Calculated properties

## Sc8Pt4Cu2ZnCd [P2/m], ε_biax = -1.6% in the (001) plane
SevenNet-l3i5 (machine-learned potential) results
average volume per atom: 18.0 Å3/atom

## chalcopyrite copper gallium sulfide [I-42d], -0.75% [100] uniaxial strain
LDA results
mh* (harmonic average over directions): 0.394 m_0
measured: unstrained CuGaS2 (chalcopyrite, I-42d): hole mass = 0.69 m_e

## AuNi2Sn3 [P6_3/mmc]
SevenNet-0 (machine-learned potential) results
average volume per atom: 19.3 Å3/atom

## PbHSeBr [P6_3mc]
r²SCAN results
calculated density: 5.353 g/cm3
average nearest-neighbour interatomic distance: 2.173 Å
a: 5.206 Å
c-axis lattice parameter: 9.701 Å
mean distance d_avg of the 13 nearest atoms from the Pb site: 3.545 Å